First-principles data

formula & system & functional & remark & result \\
\hline
a-Al$_2$O$_3$ (7.2 OH/nm²) & reaction O-[C6H15Si]* + MoO2Cl2 → O-MoOCl2(O[C6H15Si])* at a full inhibitor layer of butyl(dimethylamino)dimethylsilane (bound by SiMe2(nBu)(NMe2) + H* → SiC6H15* + C2H7N; 2.7 per nm²), less one molecule per cell,, in-plane cell area 1.11 nm², pressure of the gas 10 Pa & transition-state theory on HSE06-D3(BJ)//r2SCAN+rVV10 & not checked against measurements; an unconfirmed saddle; one patch of a glass that a learned potential made; the product can fall back, so it assumes a further step that takes 1 s; the reference layer relaxed to a lower form; the slab has a lower form; with estimated vibrations & log10(r$_{net}$ / s⁻¹) per site at 250 °C, competing reactions neglected -3.0; log10(r$_{net}$ / s⁻¹) per site at 400 °C, competing reactions neglected -4.1; log10(r$_{net}$ / s⁻¹) per site at 550 °C, competing reactions neglected -5.9 \\
a-Ta$_2$O$_5$ (4.7 OH/nm²) & reaction O-H* + Ru(tmm)(CO)3 → O-Ru(CO)3(tmm·H)* (Ru(tmm)(CO)3 = tricarbonyl(trimethylenemethane)ruthenium) at a full inhibitor layer of butanethiol (bound by BuSH + OH* → C4H9S* + H2O; 3.1 per nm²), less one molecule per cell,, in-plane cell area 1.27 nm², pressure of the gas 10 Pa & transition-state theory on rev-vdW-DF2//r2SCAN+rVV10 & not checked against measurements; an unconfirmed saddle; one patch of a glass that a learned potential made; the product can fall back, so it assumes a further step that takes 1 s; the slab has a lower form; with estimated vibrations & log10(r$_{net}$ / s⁻¹) per site at 150 °C, competing reactions neglected -6.6; log10(r$_{net}$ / s⁻¹) per site at 250 °C, competing reactions neglected -8.1; log10(r$_{net}$ / s⁻¹) per site at 350 °C, competing reactions neglected -9.0 \\
clean (110) facet of Mo & reaction [C4H9O3P]H* + Mo(NtBu)2(NMe2)2 → [C4H9O3P]Mo(NtBu)2(NMe2)* + HNMe2 (Mo(NtBu)2(NMe2)2 = bis(tert-butylimido)bis(dimethylamido)molybdenum) at a full inhibitor layer of butylphosphonic acid (bound by BuPO3H2 → PC4H10O3* + ½ H2; 5.9 per nm²), less one molecule per cell,, in-plane cell area 1.54 nm², pressure of the gas 10 Pa & transition-state theory on rev-vdW-DF2//r2SCAN+rVV10 & not checked against measurements; from a constrained structure, not a true saddle; the final products' energy is unknown; the reference layer relaxed to a lower form; with estimated vibrations & log10(r$_{net}$ / s⁻¹) per site at 150 °C, competing reactions neglected -56.2; log10(r$_{net}$ / s⁻¹) per site at 250 °C, competing reactions neglected -46.7; log10(r$_{net}$ / s⁻¹) per site at 350 °C, competing reactions neglected -40.2 \\
a-SiO$_2$ (4.1 OH/nm²) & reaction O-H* + Hf(NEtMe)4 → O-Hf(NEtMe)3* + HNEtMe (Hf(NEtMe)4 = tetrakis(ethylmethylamido)hafnium) at a full inhibitor layer of butylphosphonic acid (bound by BuPO3H2 + OH* → PC4H10O3* + H2O; 3.4 per nm²), in-plane cell area 1.45 nm², pressure of the gas 10 Pa & transition-state theory on rev-vdW-DF2//r2SCAN+rVV10 & not checked against measurements; from a constrained structure, not a true saddle; one patch of a glass that a learned potential made; the final products' energy is unknown; the slab has a lower form; with estimated vibrations & log10(r$_{net}$ / s⁻¹) per site at 150 °C, competing reactions neglected -68.5; log10(r$_{net}$ / s⁻¹) per site at 250 °C, competing reactions neglected -56.9; log10(r$_{net}$ / s⁻¹) per site at 350 °C, competing reactions neglected -49.0 \\
clean (110) facet of W & reaction Mo(MeCp)(CO)2(NO) → O* + C8H7MoNO2* (Mo(MeCp)(CO)2(NO) = dicarbonyl(methylcyclopentadienyl)(nitrosyl)molybdenum) at a full inhibitor layer of acetic acid (bound by AcOH → C2H3O2* + ½ H2; 7.4 per nm²), in-plane cell area 1.48 nm², pressure of the gas 10 Pa & transition-state theory on rev-vdW-DF2//r2SCAN+rVV10 & not checked against measurements; from a constrained structure, not a true saddle; the final products' energy is unknown; the inhibitors move aside, over an unknown barrier; with estimated vibrations & log10(r$_{net}$ / s⁻¹) per site at 150 °C, competing reactions neglected -51.5; log10(r$_{net}$ / s⁻¹) per site at 250 °C, competing reactions neglected -42.6; log10(r$_{net}$ / s⁻¹) per site at 350 °C, competing reactions neglected -36.6 \\
amorphous HfO2 with 6.7 OH per nm² & reaction pyrrole → NC4H4* + H* (by N-H scission), 1.19 nm² cell, gas at 10 Pa & transition-state theory on ωB97M-V//r2SCAN+rVV10 & r2SCAN+rVV10 missed its lab check on sticking probabilities; a higher saddle may lie on the way; an approximate top, which may be no true saddle; one patch of a glass that a learned potential made; the product can fall back, so it assumes a further step that takes 1 s; with estimated vibrations & log10(r$_{net}$ / s⁻¹) per site at 150 °C, competing reactions neglected -3.6; log10(r$_{net}$ / s⁻¹) per site at 250 °C, competing reactions neglected -5.4; log10(r$_{net}$ / s⁻¹) per site at 350 °C, competing reactions neglected -6.6; log10(r$_{net}$ / s⁻¹) per site at 450 °C, competing reactions neglected -7.4 \\
amorphous TiO2 with 4.1 OH per nm² & reaction O-[C3H9Si]* + HfCl4 → O-HfCl3* + [C3H9Si]Cl at a full inhibitor layer of (dimethylamino)trimethylsilane (bound by SiMe3(NMe2) + H* → SiC3H9* + C2H7N; 3.4 per nm²), 1.46 nm² cell, gas at 10 Pa & transition-state theory on rev-vdW-DF2//r2SCAN+rVV10 & not checked against measurements; from a constrained structure, not a true saddle; includes a rearrangement of the surface; one patch of a glass that a learned potential made; the top may be a constrained point on the way into the layer; with estimated vibrations & log10(r$_{net}$ / s⁻¹) per site at 150 °C, competing reactions neglected -4.3; log10(r$_{net}$ / s⁻¹) per site at 250 °C, competing reactions neglected -3.6; log10(r$_{net}$ / s⁻¹) per site at 350 °C, competing reactions neglected -3.1 \\
hydroxylated monoclinic ZrO2(-111), with 4.5 bridging OH per nm² & reaction O-H* + HfCp2Me2 → O-Hf(C5H5)Me2* + CpH (HfCp2Me2 = bis(cyclopentadienyl)dimethylhafnium), 1.33 nm² cell, gas at 10 Pa & transition-state theory on optB88-vdW//r2SCAN+rVV10 & r2SCAN+rVV10 missed its lab check on sticking probabilities; a lower path may exist; includes a rearrangement of the surface; with estimated vibrations & log10(r$_{net}$ / s⁻¹) per site at 150 °C, competing reactions neglected 1.7; log10(r$_{net}$ / s⁻¹) per site at 250 °C, competing reactions neglected 0.9; log10(r$_{net}$ / s⁻¹) per site at 350 °C, competing reactions neglected 0.4; log10(r$_{net}$ / s⁻¹) per site at 450 °C, competing reactions neglected 0.1 \\